According to PBEsol, IrCu₁₁ in P6̄2m, No. 189 (-1.5% (112̄0) biaxial strain) has an average volume per atom of 11.5 Å³/atom.
At the r²SCAN level, Ag₅Si in Amm2, No. 38 (+1% [100] uniaxial strain) shows an average volume per atom of 17.0 Å³/atom.